reaction Ni(Cp)* → Ni(cyclo[CCHCHCHCH])* + H* on Al/Ni-terminated NiAl(110) by harmonic transition-state theory on RPBE//rev-vdW-DF2 => log10 of the forward rate constant in s⁻¹ (200 °C) -7.8, log10 of the forward rate constant in s⁻¹ (300 °C) -4.2, log10 of the forward rate constant in s⁻¹ (400 °C) -1.7, log10 of the backward rate constant in s⁻¹ (300 °C, per site at unit coverages) 6.3
the reaction CHCHC(O)CHCC* + O* → CCHC(O)CHCC* + OH* on Rh(211) by rev-vdW-DF2 (remark: not checked against measurements) => reaction energy (each species adsorbed separately) -0.37 eV
Lu,Ta-codoped polar orthorhombic ZrO2 (Pca2₁) with 3.12% Lu and 3.12% Ta on the cation sites, unstressed, one Zr30LuTaO64 SQS, uniform polarization inversion, SA-type oxygen displacement across the cation planes, Pbcm structure on the path by r²SCAN+rVV10 (remark: this method missed its lab check; real films switch at far lower fields) => intrinsic coercive field from the path's steepest slope (forward) 13.9 MV/cm, intrinsic coercive field from the path's steepest slope (backward) 14.0 MV/cm
*SiH3N(C(CH3)(NCH3))(CH3) → *Me-amd + *SiH3 on CoSi2(111) (Si-term.), Me-amd: N,N'-dimethylacetamidinate by harmonic transition-state theory on rev-vdW-DF2 (remark: this method missed its lab check on barriers) => log10 of the forward rate constant in s⁻¹ (200 °C) 3.9, log10 of the forward rate constant in s⁻¹ (300 °C) 5.3, log10 of the forward rate constant in s⁻¹ (400 °C) 6.3, log10 of the backward rate constant in s⁻¹ (300 °C, per site at unit coverages) -4.1, log10 of the reaction probability per collision from the gas (300 °C) -4.9
bare TiN(100), reaction Mo(NMe2)4 → C8H23MoN4* + H* (by C-H scission, on the surface's metal atoms; Mo(NMe2)4 = tetrakis(dimethylamido)molybdenum) at a full inhibitor layer of bis(dimethylamino)dimethylsilane (bound by SiMe2(NMe2)2 → SiC4H12N* + C2H6N*; 1.1 per nm²), less one molecule per cell,, 1.78 nm² cell, gas at 10 Pa by transition-state theory on rev-vdW-DF2//r²SCAN+rVV10 (remark: not checked against measurements; with estimated vibrations) => Arrhenius activation energy of the reaction from the adsorbed state (250 °C) 2.19 eV, log10 of the rate constant of the reaction from the adsorbed state in s⁻¹ (250 °C) -8.0, log10 of the reverse rate constant in s⁻¹ (250 °C) -4.3, log10 of the reaction probability per collision (250 °C) -7.2
SnO2 (P42/mnm) with Mo on 4.17% of the Sn sites (1.1×10²¹ cm⁻³), periodic array of neutral dopants, at the undoped r2SCAN lattice, no spin-orbit coupling by TASK on r²SCAN geometries (remark: not checked against measurements; other states lie between the host-like edges) => computed gap between the doped cell's filled and empty bands (at the sampled k-points) 0.227 eV
ionizing electron–Mo(CO)3(PH3) collision in the gas phase that yields the Mo(CO)3 cation, a neutral PH3 fragment and 2 free electrons by B2GP-PLYP-D3(BJ)//ωB97X-D3(BJ) (remark: not checked against measurements) => thermochemical threshold energy at 0 K 9.69 eV
gas-phase reaction Ga(OEt)3 + H2S → Ga(OEt)2(SH) + EtOH by transition-state theory on r²SCAN-D4//PBE0-D3(BJ) (remark: not checked against measurements; the saddle lies below the separated products; the reactants first form a complex; the barrier from the reactants' complex may be much higher) => log10 of the rate per molecule in s⁻¹ under 100 Pa of the co-reactant (200 °C) 5.8, log10 of the rate per molecule in s⁻¹ under 100 Pa of the co-reactant (300 °C) 5.2, log10 of the rate per molecule in s⁻¹ under 100 Pa of the co-reactant (400 °C) 4.8
free-standing wurtzite (P6_3mc) AlN(0001) slab with 7 cation layers, adsorbate-free by r²SCAN+rVV10 (remark: not checked against measurements; it may have no barrier to the lower form; only metastable) => mean bond length in cation layer 7 (counted from the polarization's positive face) 1.841 Å
an O vacancy with added 2 F near the interface of amorphous Al2O3 on amorphous In3GaZn2O8, 5.2 Å into the amorphous Al2O3 from interface 1 by r2SCAN meta-GGA (remark: one site in one model; not checked against measurements) => binding energy (positive if bound) relative to 2 free F atoms (charge 0 before and after) 12.60 eV
amorphous multicomponent oxide with In, Ga and Zn cations in a mole ratio of 1:2:1, O atom (of a hydroxyl; neighbours Ga at 1.85 Å (which has 4 O), Zn at 1.95 Å (4 O); H at 1.008 Å; 1.01 Å from the defect) at interstitial H (charge -1; as a hydroxyl; nearest metals Zn at 2.4 Å, Ga at 2.5 Å, Zn at 2.6 Å, Ga at 2.7 Å and Zn at 2.7 Å) by HSE06 ΔSCF on r²SCAN geometries (remark: a learned potential made the glass; it may ionize in a larger cell; metals trap two of the electrons, and in HSE06 such forms are almost never as stable as charge +1; without the cell's charged background, about 0.2 eV higher per unit of positive charge) => core-level O 1s binding-energy shift (relative to its element's mean in the defect-free film) 0.32 eV
polar orthorhombic (Pca21) HfO2 with N on 3.12% of the anion sites and compensating vacancies on 1.56% of the O sites, (111) film at -2% biaxial strain, Hf32O61N2 cell by r²SCAN+rVV10 => mean Born effective charge of Hf 5.16 e, mean Born effective charge of O -2.61 e, mean Born effective charge of N -3.05 e
gaseous CClBr3⁺, doublet, rearranged, cation of: tribromochloromethane by ωB97X-D3(BJ) (remark: the ion is at best metastable) => Hirshfeld charge on the C atom 0.01 e, Hirshfeld charge on the Cl atom 0.13 e, least positive Hirshfeld charge on one Br atom 0.16 e, most positive Hirshfeld charge on one Br atom 0.35 e, Hirshfeld spin population on the C atom 0.02, Hirshfeld spin population on the Cl atom 0.00
reaction Al(CH3CH(CH2)CH3)2(dmap)* → Al(CH3CH(CH2)CH3)(dmap)* + CH3CH(CH2)CH3* on Al-terminated θ-CuAl2(001), dmap: 1-dimethylamino-2-propoxide by RPBE//rev-vdW-DF2 (remark: the reactant is unbound in this method, so this means little) => activation barrier from the adsorbed reactant 0.87 eV
amorphous InGaZnO4 (cooled at 270 K/ps), In atom (bonded to 5 O at 2.09 to 2.17 Å), defect-free, quenched sample 5 by HSE06 on r²SCAN geometries (remark: such values missed their lab check, which had only other elements; a learned potential made the glass) => quadrupole coupling C_Q of ¹¹⁵In 250 MHz
hydrogen interstitial defect in amorphous In-Ga-Zn oxide of metal composition In:Ga:Zn = 2:3:1, 174-atom model no. 8 by HSE06 + transition-state theory with r²SCAN prefactors (remark: a learned potential made the glass; the activation energy is too high, to judge by measurements) => log10 of the defect's diffusivity in cm²/s (at 300 °C, Fermi level at the conduction band minimum, with trapping at charge -1) -12.6, log10 of the defect's diffusivity in cm²/s (at 400 °C, Fermi level at the conduction band minimum, with trapping at charge -1) -10.9
platinum [Fm-3m], free-standing [110] NW (diameter 1.95 nm), 55 atoms per period by DFT (PBEsol) (remark: this method missed its lab check on elements' work functions) => work function 5.69 eV
Ge(100)-2×1 saturated with one OH and one H per dimer (OH groups aligned on one side of the row), band of the O-H stretch of OH bonded to Ge (2 modes per cell) at the reacting site before the step O-H* + Hf(NMe2)4 → O-Hf(NMe2)3* + HNMe2, slab model with a cell area of 1.3 nm² by r²SCAN+rVV10 => harmonic wavenumber (intensity-weighted mean) 3759 cm-1, anharmonic wavenumber (Morse estimate) 3570 cm-1, harmonic wavenumber with D in place of H 2736 cm-1
Mo(NH3)Br2* → Mo(NH2)Br2* + H* on the Mo/N-terminated β-Mo2N(001) surface by rev-vdW-DF2 (remark: the barrier may be too low, as DFT didn't follow the whole path) => N-H distance in the transition state (breaking bond) 1.54 Å, magnitude of the transition state's imaginary frequency (rigid slab) 1054 cm-1, net Bader charge on the adsorbate in the transition state -0.55 e, zero-point correction to the forward barrier -0.21 eV
the reaction CH2CHCO* → CHCHCO* + H* on Co(0001) by optB88-vdW//rev-vdW-DF2 (remark: not checked against measurements) => reaction energy (each species adsorbed separately) -0.08 eV
F on O's site in amorphous In-Zn oxide (In:Zn = 1:2), at an O site originally bonded to Zn at 1.95 Å, Zn at 1.98 Å, In at 2.17 Å, In at 2.28 Å by HISS (remark: a learned potential made the glass; not checked against measurements; one site in one model) => transition level below conduction band (+1/-1) -1.12 eV
bcc molybdenum (001) junction containing 15.1 oxygen atoms per square nanometre at the interface, bottom layer named first, in-plane close-packed directions parallel by r2SCAN meta-GGA (remark: an idealized interface; a lower structure may exist) => mean Bader charge of the interlayer's O atoms -1.19 e, shortest O-Mo distance 1.96 Å
isolated neutral Sc–Tc diatomic system, most stable electronic state found, plus sign indicates excess positive charge on the Tc side by scalar-relativistic r²SCAN => dipole moment (2 Å apart) -1.89 D
Pd2Si [P-62m], antisite disorder, long-range order parameter 0.50, where 1 is ordered and 0 random, atoms at rest, averaged over directions by r²SCAN + Kubo-Greenwood on PBEsol geometries (remark: not checked against measurements; part may come from the host's own distortion; the lattice partly rebuilt itself on relaxing; a cell changed shape, which a film might not allow) => residual resistivity 145 μΩ cm
freestanding (010)-oriented HfO2 thin film 5 cation layers thick, cut from the ferroelectric orthorhombic Pca2_1 phase, polar axis: c, adsorbates: none by r²SCAN+rVV10 (remark: not checked against measurements; it may have no barrier to the lower form; only metastable) => spacing between cation layers 1 and 2 (counted from the face with the higher vacuum level) 2.253 Å, spacing between cation layers 2 and 3 (counted from the face with the higher vacuum level) 2.690 Å, spacing between cation layers 3 and 4 (counted from the face with the higher vacuum level) 2.511 Å, spacing between cation layers 4 and 5 (counted from the face with the higher vacuum level) 2.633 Å
O vacancy in the vicinity of the a-InGaZnO4/a-SiO2 interface (model no. 2), a-InGaZnO4 side, 4.2 Å from interface 1, site with 3 Ga nearest neighbors by r2SCAN meta-GGA (remark: one site in one model; a metastable level in HSE06; the glass itself may hold the carrier; the same calculation in HSE06 missed its lab check) => transition level above valence band of amorphous InGaZnO4 (+1/0) 1.25 eV
substitutional B impurity at a lattice site 4.6 Å beneath the (100) surface of W, B moves off-site on relaxation by r²SCAN+rVV10 on rescaled rev-vdW-DF2 geometries (remark: the same calculation in rev-vdW-DF2 missed its lab check on pure metals) => substitution energy (B taken from gaseous BH3 minus 3/2 H2, W returned to solid W) 2.23 eV
unsupported 8-cation-layer ZrO2 (110) slab cleaved from the monoclinic P21/c phase, NH substituted for O on both faces, 1 per face per 39 Å² cell by r²SCAN+rVV10 (remark: the same calculation in HSE06 missed its lab check; sensitive to the arrangement of H; the k-mesh can miss a band edge) => ionisation energy (from the bulk band edge, mean of both faces) 5.82 eV
amorphous ZrO2 film on amorphous Al2O3, Zr atom (bonded to 5 O at 2.05 to 2.42 Å; 2.4 Å from the defect's centre; 2.0 Å into the amorphous ZrO2 from the interface) at an O vacancy (charge +1; spin moment 1 μB; 3.1 Å into the amorphous ZrO2 from the interface) in a stack by PBEsol ΔSCF on HSE06 geometries (remark: atoms' shifts narrowly missed their lab check; one small model of the interface; includes a wider rearrangement of the stack) => initial-state part of the Zr 3d shift (relative to the mean line inside the amorphous ZrO2 without the defect) -0.05 eV, final-state (screening) part of the Zr 3d shift (relative to the mean line inside the amorphous ZrO2 without the defect) -0.36 eV
P42/nmc tetragonal HfO2 containing 6.25% aluminum and 6.25% niobium on the metal sites, film constrained in plane to the (001) net of the polar phase, biaxially strained by +2%, own lowest-energy orientation, alloy modeled by one Hf28Al2Nb2O64 SQS by DFT (PBEsol) (remark: the same calculation in r2SCAN+rVV10 missed its lab check; the tetragonal cell is distorted, and is tetragonal only on average) => mean static permittivity (at fixed strain) 23.5, static permittivity normal to the film (at fixed strain, with its fourfold axis in the film's plane) 26.7, lowest principal static permittivity (at fixed strain) 17.4, middle principal static permittivity (at fixed strain) 24.0, highest principal static permittivity (at fixed strain) 29.2
gas-phase dissociative electron attachment e⁻ + Si(tBu)Cl3 → Si(tBu)Cl2⁻ + Cl by r²SCAN-D4//ωB97X-D3(BJ) (remark: not checked against measurements) => thermochemical threshold energy at 0 K 2.63 eV
KCu4As2 [R-3m], r2SCAN-relaxed structure by r²SCAN + Boltzmann transport with a constant relaxation time (remark: this method missed its lab check on Hall coefficients for a constant mean free path; the mean Hall coefficient's sign depends on the scattering that is assumed; so anisotropic that a polycrystal's value can lie far from the mean; numerically unsure, as it hardly conducts in one direction) => ordinary weak-field Hall coefficient at 295 K (negative if electron-like) (field along a) -2.56 ×10⁻¹⁰ m³/C, ordinary weak-field Hall coefficient at 295 K (negative if electron-like) (field along c) 3.95 ×10⁻¹⁰ m³/C, ordinary weak-field Hall coefficient at 295 K (negative if electron-like) (averaged over directions) -0.391 ×10⁻¹⁰ m³/C